Computed values

When NO adsorbed on the Ru (0001) facet is calculated with rev-vdW-DF2, the ΔZPE of adsorption is 0.06 eV, the net charge of the adsorbed species by Bader analysis is -0.66 e, the ΔΦ upon adsorption (1 adsorbate per 1.02 nm²) is 0.28 eV and the highest harmonic vibrational frequency of the adsorbate is 1396 cm⁻¹. When L12 PtCu3 is calculated with DFT (PBEsol), the unit-cell edge length a is 3.6669 angstrom. When it is measured, a = 3.682 Å (ordered Cu3Au type). When the gas-phase dissociative electron attachment e⁻ + Ta(NEt)I3 → TaI3 + NEt⁻ is calculated with PBE0-D3(BJ)//ωB97X-D3(BJ) (remark: not checked against measurements; a ground state's spin is unsure), the thermochemical threshold at 0 K is 5.98 eV. When w-Al0.75Sc0.25N:(Hf,C) with Hf substituting 8.33% of cations and C substituting 8.33% of anions (stress-free, one quasi-random Al32Sc12Hf4C4N44 cell) is calculated with DFT (PBEsol) (remark: the same calculation in r2SCAN+rVV10 missed its lab check), the thickness-extensional coupling factor squared, k_t² is 20.5 %. When the reaction AlH3(N(CH3)3)* → AlH2(N(CH3)3)* + H* on Al-terminated θ-CuAl2(001) precovered with 8.2 Cl per nm² (1.46 nm² cell) is calculated with harmonic transition-state theory on RPBE//rev-vdW-DF2 (remark: the surface itself rearranges; the saddle has no imaginary mode on a rigid slab; the layer rearranges into a higher form than its reference, and a lower one may exist; may be too fast, as any rise to the separated fragments isn't counted), the log₁₀ of the forward rate constant kf (s⁻¹) at 200 °C is 8.1, the log₁₀ of the forward rate constant kf (s⁻¹) at 300 °C is 9.0 and the log₁₀ of the forward rate constant kf (s⁻¹) at 400 °C is 9.6. When wurtzite-type Al0.67Sc0.33N with boron substituted on 8.33% of the cation sites ((0001) film at -3% biaxial strain, one quasi-random Al28Sc16B4N48 cell, uniform polarization reversal through the layered hexagonal structure) is calculated with r2SCAN+rVV10, the transition-state cell volume normalized per cation site is 20.62 Å^3, the c/a ratio in the transition-state geometry is 1.526 and the calculated band-gap energy (at the transition state) is 2.22 eV. When an O atom (bonded to 1 In, 2 Ga and 1 Zn at 1.85 to 2.33 Å) in amorphous indium gallium zinc oxide with an atomic ratio of In:Ga:Zn = 1:1:2 (defect-free, quenched sample 3) is calculated with DFT (r2SCAN) (remark: such values missed their lab check; a learned potential made the glass), the ¹⁷O quadrupolar coupling constant C_Q is 3.35 MHz and the asymmetry ηQ of the quadrupole coupling tensor is 0.68. When the reaction OH* + MeSO3H → O3SMe* + H2O (MeSO3H = methanesulfonic acid) on amorphous HfO2 film surface with an areal OH density of 6.7/nm² (1.19 nm² cell, gas at 10 Pa) is calculated with transition-state theory on ωB97M-V//r2SCAN+rVV10 (remark: r2SCAN+rVV10 missed its lab check on sticking probabilities; no saddle was found; one patch of a glass that a learned potential made; other bonds change too; with estimated vibrations), the log₁₀ of the net reaction rate per surface site (s⁻¹) at 150 °C, side reactions ignored is 4.4, the log₁₀ of the net reaction rate per surface site (s⁻¹) at 250 °C, side reactions ignored is 4.4, the log₁₀ of the net reaction rate per surface site (s⁻¹) at 350 °C, side reactions ignored is 3.9 and the log₁₀ of the net reaction rate per surface site (s⁻¹) at 450 °C, side reactions ignored is 3.6. When atomic P adsorbed on Co(0001) is calculated with rev-vdW-DF2, the minimum adsorbate–surface P–Co distance is 2.17 angstrom. When TaRhTe4 (space group Pmn21) (r2SCAN structure, axes a < b < c) is calculated with hybrid DFT (HSE06) (remark: without dispersion, so weakly bound layers or chains may lie too far apart; its Fermi surface is small, so slight doping could change this greatly; this method found a gap on its coarse mesh, which may be false), the Fermi velocity averaged over the Fermi surface is 3.21 ×10⁵ m/s. When P42/nmc-phase Hf0.5Zr0.5O2 whose cation sites are 12.5% Ga and whose O sites are 3.12% vacant, the vacancies compensating the dopant (clamped to the polar phase's (001) plane at -2% biaxial strain, in its own lowest orientation, one quasi-random Hf14Zr14Ga4O62 cell) is calculated with r2SCAN+rVV10 (remark: the tetragonal cell is distorted, and is tetragonal only on average), the average effective coordination number of Ga is 4.4, the mean bond length around Ga is 1.900 angstrom, the average effective coordination number of Hf is 6.6, the mean bond length around Hf is 2.116 angstrom, the average effective coordination number of Zr is 6.7 and the mean bond length around Zr is 2.141 angstrom. We ran optB88-vdW//rev-vdW-DF2 on surface decomposition of NH3* to NH2* + H* on the Si termination of TiSi2(111) in the C54 phase (remark: the same calculation in rev-vdW-DF2 missed its lab check) and found that its transition-state energy relative to the adsorbed reactant is 0.95 eV and its TS energy vs. gas-phase reactant is 0.26 eV. When a Co substitutional on Al in wurtzite aluminum nitride (space group P63mc) (charge -1, 3 unpaired electrons, no free-carrier scattering, 1e20 defects/cm³) is calculated with PBEsol (partly with r2SCAN force constants) + T-matrix and Boltzmann transport (remark: the same calculation in r2SCAN missed its lab check on dopants that give free carriers; the defect's scattering is probably a little low; leaves out scattering by the defect's spin or reorientation), the average defect scattering rate of 2 THz phonons from the force-constant difference alone is 0.21 ns⁻¹, the average defect scattering rate of 3 THz phonons from the force-constant difference alone is 1.1 ns⁻¹, the average defect scattering rate of 4 THz phonons from the force-constant difference alone is 4.0 ns⁻¹, the average defect scattering rate of 6 THz phonons from the force-constant difference alone is 87 ns⁻¹, the average defect scattering rate of 8 THz phonons from the force-constant difference alone is 83 ns⁻¹ and the average defect scattering rate of 12 THz phonons from the force-constant difference alone is 68 ns⁻¹. When the reaction O-H* + GeCl4 → O-GeCl3* + HCl on methylated amorphous SiO2 (a model of SiOCH), with 2.8 Si-CH3 and 1.4 OH per nm² (1.45 nm² cell) is calculated with HSE06-D3(BJ)//r2SCAN+rVV10 (remark: not checked against measurements; one patch of a glass that a learned potential made; the slab may have a lower form), the ΔE_rxn (separated reactants → adsorbed products) is -0.36 eV, the reaction energy including product desorption, relative to the separated reactants is -0.05 eV and the desorption energy of the gaseous by-product is 0.31 eV. We ran r2SCAN on HSE06 geometries on the N vacancy in beta-silicon nitride (charge 0, spin 1/2, on the N site with 3 Si at a mean 1.73 Å, about Cs symmetry, nucleus: Si with 3 N at 1.75 to 1.77 Å, 2.99 Å from the atom with the most spin) and found that its ∫(ρ↑ − ρ↓) dV over the atom's Voronoi cell is 0.099 electrons. When an O atom (neighbours Zn at 1.79 Å (which has 3 O), In at 2.06 Å (5 O), In at 2.06 Å (5 O); 3.19 Å from the defect) at an O vacancy (charge +2; the missing O was bonded to 2 In, 1 Ga and 1 Zn; nearest metals In at 2.1 Å, In at 2.3 Å, Ga at 2.4 Å, Zn at 2.9 Å and Ga at 3.3 Å) in amorphous indium gallium zinc oxide with an atomic ratio of In:Ga:Zn = 3:1:2 is calculated with HSE06 ΔSCF on r2SCAN geometries (remark: not checked against measurements; a learned potential made the glass; includes a lasting rearrangement of the glass; without the cell's charged background, about 0.2 eV higher per unit of positive charge), the oxygen 1s core-level binding energy minus its mean value in the film without defects is 0.19 eV. When Al(CH3CH(CH3)O)Cl2* → Al(CH3CH(CH3)O)Cl* + Cl* on the Al-terminated Al3Ti(110) surface is calculated with rev-vdW-DF2 (remark: this method puts whole depositions too far uphill), the reaction energy at infinite separation of the adsorbed species is 0.30 eV. We ran HSE06 on r2SCAN geometries on hexagonal ZnO (P63mc) with Ca substituting for 6.25% of the Zn atoms (2.6×10²¹ cm⁻³) (periodic array of neutral dopants, at the undoped r2SCAN lattice, no spin-orbit coupling) (remark: this method missed its lab check) and found that its calculated change in the gap between the host-like VBM and CBM on doping is 0.165 eV. When HfO2:Ti (Pca2₁, Ti on 6.25% of cation sites) ((001) film at -2% biaxial strain, one quasi-random Hf30Ti2O64 cell) is calculated with r2SCAN+rVV10, the crystal density is 10.523 g/cm^3 and the effective frequency of the polar phonons is 324 cm⁻¹. When an O atom (bonded to 3 In; 3.14 Å from the defect) at an O vacancy (charge 0; the missing O was bonded to 2 In and 1 Zn; nearest metals In at 1.8 Å, Zn at 2.2 Å, In at 2.5 Å, Ga at 3.3 Å and In at 3.6 Å) in low-density amorphous structure of InGaZnO4 at 4.75 grams per cubic centimetre is calculated with LAK on r2SCAN geometries (remark: such values missed their lab check; a learned potential made the glass; includes a lasting rearrangement of the glass), the ¹⁷O quadrupolar coupling constant C_Q is 5.07 MHz. We ran DFT (r2SCAN) on an O atom (bonded to 1 Ga and 2 Zn; 2.83 Å from the defect) at an O vacancy holding one H (charge +1; as H on metal; the missing O was bonded to 1 Ga and 3 Zn; nearest metals Zn at 1.5 Å, Zn at 2.1 Å, Zn at 2.1 Å, Ga at 2.4 Å and Zn at 3.4 Å) in a-GaZnO (Ga:Zn = 1:5) (remark: such values missed their lab check; a learned potential made the glass) and found that its ¹⁷O quadrupolar coupling constant C_Q is 3.89 MHz and its asymmetry ηQ of the quadrupole coupling tensor is 0.55. When Al/1H-MoTe2 monolayer with one upper-face Te monovacancy (one Al atom, no substrate) (where it lands from above) is calculated with r2SCAN+rVV10, the QTAIM charge of Al is 1.26 e, the Hirshfeld atomic spin moment, Al is 0.06 μ_B, the net magnetic moment (spin) is 1 μ_B and the d_min(Al–Mo) is 2.50 angstrom. We ran r2SCAN on r2SCAN+rVV10 geometries on a surface Si atom (bonded to 3 Co and 3 Si, and to O of the adsorbate; 0.1 Å below the adsorbate-free surface's top heavy atom) beside reacted HCOOH (split into OH (on Si) and CHO (on Co and Si)) on CoSi2(111) without adsorbates, its outer trilayer consisting of one Co plane between two Si planes (coverage 0.91 per nm²) (remark: other products may be lower) and found that its ground-state partial charge on Si from Bader analysis is 1.13 e and its QTAIM charge of Si in the presence of the core hole, including the hole's charge is 0.28 e. When the aqueous ligand substitution [SbCl4(H2O)]⁻ + Cl⁻ → [SbCl5]²⁻ + H2O is calculated with PBE0-D3(BJ)/SMD//B3LYP-D4 with 12 explicit outer waters (remark: the same calculation in ωB97M-V/SMD missed its lab check; the method's mean absolute error on like measurements is 2.2 log units), the decadic logarithm of the complexation constant at 25 °C is -1.5.